DFT results

- bare Co(0001) slab, Zn atom (bonded to 3 Co of the surface) of the adsorbed product of the step ZnEt* → Zn* + Et* (earlier: ZnEt2 dissociates at its bond to Et), coverage 1.19 per nm²: r2SCAN+rVV10 (remark: the product may have lower forms) length of the shortest bond from zinc to surface cobalt 2.43 Å, maximum bond length r<sub>max</sub>(Zn–Co_surf) 2.44 Å, perpendicular height above the outermost heavy atom of the adsorbate-free substrate 2.0 Å